DFT results

Compound & Space group & System & Method & Result \\
\hline
LiSr$_6$Ru$_2$O$_{12}$ (lithium strontium ruthenium oxide) & C2/m & Ru-99 Mossbauer data & DFT (r2SCAN) & isomer shift against Ru metal (Ru) 0.17 mm/s; quadrupole coupling (Ru) -0.07 mm/s; field gradient Vzz (Ru) -0.95 ×10²¹ V/m²; field gradient's asymmetry (Ru) 0.09 \\
Ag-Al compound Ag$_6$Al$_5$ & P1 & - & DFT (r2SCAN) & permittivity at 633 nm (ε1) -21; permittivity at 633 nm (ε2) 19 \\
ordered Cd$_{0.5}$Zn$_{0.5}$Te & R3m & - & r2SCAN with spin–orbit coupling & valence split off energy 0.83 eV; valence spin splitting 0.00 meV; conduction spin splitting 0.00 meV; conduction spin splitting coefficient α 0.21 eV Å \\
La-Ag compound La$_8$Ag & I4/mmm & - & DFT (r2SCAN) & plasma frequency 3.11 eV; rms Fermi velocity 2.98 ×10⁵ m/s; resistivity times mean free path 16.7 ×10⁻¹⁶ Ω m²; lowest plasma frequency 2.82 eV; highest plasma frequency 3.63 eV; resistivity times mean free path along best axis 12.9 ×10⁻¹⁶ Ω m² \\
Sc2RhSi2 & P4/mbm & - & DFT (r2SCAN) & interband ε2 (0.5 eV) 31; interband ε2 (0.75 eV) 23; interband ε2 (1 eV) 19; interband ε2 (1.25 eV) 16; interband ε2 (1.5 eV) 16; interband ε2 (2 eV) 15 \\
Y-Mn-Al compound Y$_2$MnAl$_3$ & R-3m & - & r2SCAN with spin–orbit coupling & magnetic anisotropy constant -0.19 MJ/m³; magnetic anisotropy energy -0.15 meV per magnetic atom; spin magnetisation 0.35 T \\
HfTiCSe & R3m & - & DFT (r2SCAN) & mean Bader charge (Hf) 1.86 e; mean Bader charge (Ti) 1.53 e; mean Bader charge (C) -2.17 e; mean Bader charge (Se) -1.22 e \\
C$_2$H$_6$O$_6$S$_2$Zn & Cc & - & r2SCAN+rVV10 & electrons per atom (filled shells, Zn 3d) 10; band centre from the valence band top (filled shells, Zn 3d) -4.64 eV; electrons per atom (filled shells, H 1s) 0.5; band centre from the valence band top (filled shells, H 1s) -6.08 eV; electrons per atom (filled shells, C 2p) 2.8; band centre from the valence band top (filled shells, C 2p) -5.98 eV \\
Y-Ir-Al compound Y$_3$Ir$_2$Al$_9$ & Immm & - & DFT (r2SCAN) & states at the Fermi level per eV per atom of its element (Y 4d) 0.33; states at the Fermi level per eV per atom of its element (Ir 5d) 0.37; states at the Fermi level per eV per atom of its element (Al 3p) 0.14 \\
Zr-Au-Al compound Zr$_2$Au$_4$Al$_3$ & Cmce & - & DFT (r2SCAN) & states at Fermi level with spin-orbit coupling 0.52 per eV per atom \\
Sr8PtAu2 & C2/m & - & DFT (r2SCAN) & mean Bader charge (Sr) 0.97 e; mean Bader charge (Pt) -2.77 e; mean Bader charge (Au) -2.48 e \\
Sc3TiIn4 & P4/mmm & - & DFT (r2SCAN) & interband ε2 (3 eV) 14; interband ε2 (5 eV) 13 \\